[DFT-LDA] InAlSe3 (Cc): formation energy = -0.6 eV/atom
[DFT (PBEsol)] Nb2AuC (No. 166): elastic constant C13 = 151.8 GPa, elastic constant C33 = 350.8 GPa, elastic constant C44 = 81.38 GPa, Drude plasma energy (mean over directions) = 4.918 eV, Drude plasma energy (in the basal plane) = 5.253 eV, Drude plasma energy (along c) = 4.166 eV
[r2SCAN+D3(BJ)-ATM] La4Sc (No. 166), at p = 2 GPa: volume = 31 Å³/atom
[PET-OMat-S (machine-learned potential)] FeCu2Al4 (I4/mmm) (remark: without LO-TO splitting): highest zone-center phonon frequency = 378 cm-1